We ran PBEsol+D3(BJ) on Al2 As2 Ga1 Sb1 (#44) (+2.4% isotropic strain within the (010) plane) and found that its volume per atom is 25 A^3/atom.
We ran r2SCAN+rVV10 on Ge1 Pt3 Se4 Te4 (#8) and found that its volume per atom is 24 A^3/atom.